LDA predicts that a free-standing 2D crystal of rhombohedral chromium tribromide (3-layer) has an electron affinity of 5.15 eV. PBEsol gives ScInO3 [R32, #155] a volume of 12.2 Å³ per atom. PBEsol gives a neutral O vacancy in monoclinic sodium nickel oxide (36-atom supercell, elemental reference states) a formation energy of 2.32 eV. PBEsol predicts that Sc4GaN5 [C2/m, #12] has a hole mass (harmonic mean over directions) of 0.433 m_e, a shear modulus (Hill average) of 140.4 GPa and a Young's modulus (Hill average) of 346.2 GPa. PBE predicts that the (11-20) surface of GaAlSb2 [R3m] (11.0 Å film) has a surface energy of 0.51 J/m². HSE06 predicts that the (010) face of In3P2Sb [Imm2, #44] (19.3-Å-thick slab) has a calculated smallest direct gap of 0.989 eV. vdW-DF predicts that the (010) face of Pd7Ga3 [C2/m, #12] (6.2-Å-thick slab) (remark: doubtful: it includes the strain energy of another functional's geometry) has a surface energy of 1.19 J/m². LDA gives the (11-20) face of ferroelectric lithium tantalate [R3c, #161] (5.2-Å-thick slab) an electron affinity of 2.79 eV. HSE06 gives a neutral O vacancy (site 2 of 2) in Rb2KTaO8 [I-42m] (24-atom cell) a calculated widest gap near the Fermi level of 5.422 eV and a calculated gap between filled and empty levels of 5.422 eV. r²SCAN gives Bi replacing W in TaTiW2 [P2/m, #10] (with 12.5% bismuth) a density of states within about 0.4 eV of the Fermi level of 0.850 states/eV per atom. PBE predicts that AlIn5P3As3 [Cm, #8] has a volume of 26.7 Å³ per atom. r²SCAN+rVV10 predicts that GeBi2Te4 [R3m, #160] (remark: doubtful) has an electron effective mass of 0.15 electron masses. PBEsol gives the (11-20) face of CoAg [P-6m2, #187] (5.3-Å-thick slab) a density of states within about 0.2 eV of the Fermi level of 1.077 states/eV per atom, a spin polarisation near the Fermi level of -64.45 % and a largest spin moment on one atom of 1.791 μB. PBEsol gives Se substituting for P (site 2 of 3) in Nb4AsP3 [Cc] (1 in 12) (remark: doubtful: it includes the strain energy of another functional's geometry) a substitution energy of 0.47 eV. PBE predicts that a neutral Si vacancy in SnSiO4 [C2221, #20] (calculated in a cell of 24 atoms) has a mean outward shift of the defect site's first shell of neighbours of -0.270 Å and a largest shift of a host atom of 0.770 Å. In the lab, InSb (zincblende, F-43m) shows a work function of 4.8 eV (300 K). revPBE predicts that the (100) face of beta-tin-type indium antimonide (11.9-Å-thick slab) has a work function of 4.24 eV.